DFT results

According to r2SCAN ΔSCF on HSE06 geometries, an O atom (bonded to 2 Si at 1.69 to 1.75 Å and 1 Hf at 2.31 Å; 0.2 Å into the amorphous SiO2 from the SiO2/HfO2 interface nearest the channel's lower face) in a stack of dielectric stack of HfO2 on nitrided SiO2 on the (001) surface of silicon (remark: atoms' shifts narrowly missed their lab check; one small model of the interface; a final state kept from drawing electrons into an empty level) has an O 1s core-level shift (CLS) from the average BE inside the amorphous SiO2 covering the channel's upper face of 0.58 eV.

According to LAK ΔSCF on r2SCAN geometries, an O atom (neighbours Ga at 1.90 Å (which has 5 O), Ga at 2.01 Å (5 O), In at 2.17 Å (6 O), Ga at 2.19 Å (5 O); 2.4 Å from the defect) at an O vacancy (charge +2; the missing O was bonded to 1 In and 2 Ga; nearest metals In at 2.1 Å, Ga at 2.3 Å, Ga at 2.5 Å, Ga at 2.6 Å and Ga at 3.5 Å) in amorphous mixed oxide of indium, gallium and zinc in the atomic proportions 2:3:1 (remark: not checked against measurements; a learned potential made the glass; without the cell's charged background, about 0.2 eV higher per unit of positive charge) has an O 1s BE shift vs. mean O BE of the defect-free film of 0.02 eV.

At the PBEsol ΔSCF on HSE06 geometries level, an O atom (bonded to 1 H at 0.98 Å and 3 Zn at 2.00 to 2.09 Å; bonded to the added H; 5.3 Å into the amorphous InGaZn4O7 from the interface) at Sn on Zn's site with added H (charge +3; 3.3 Å into the amorphous InGaZn4O7 from the interface) in a stack of non-crystalline Al2O3 layer over a non-crystalline InGaZn4O7 underlayer (remark: atoms' shifts narrowly missed their lab check; one small model of the interface) shows an O 1s core-level shift with respect to the mean binding energy in the interior of a-InGaZn4O7 without the defect of 1.64 eV, an O 1s core-level shift in the initial-state approximation, relative to the average for atoms inside the amorphous InGaZn4O7 in the absence of the defect of 0.87 eV and a core-hole relaxation contribution to the O 1s chemical shift vs. the defect-free a-InGaZn4O7 interior average of 0.77 eV.

According to r2SCAN ΔSCF on r2SCAN+rVV10 geometries, an O atom (in C12H27HfO3; bonded to C and Hf) of the adsorbed product of the step O-H* + Hf(OtBu)4 → O-Hf(OtBu)3* + tBuOH on hydroxylated m-HfO2(-111) with terminal and bridging OH coverages of 2.3 and 2.3 nm⁻² (θ = 0.76 nm⁻²) (remark: not checked against measurements; the product may have lower forms) has a core-level O 1s binding-energy shift (relative to O bonded to C and Hf in gaseous Hf(OtBu)4) of -0.07 eV, an initial-state part of the O 1s shift (relative to O bonded to C and Hf in gaseous Hf(OtBu)4) of 0.89 eV and a final-state (screening) part of the O 1s shift (relative to O bonded to C and Hf in gaseous Hf(OtBu)4) of -0.96 eV.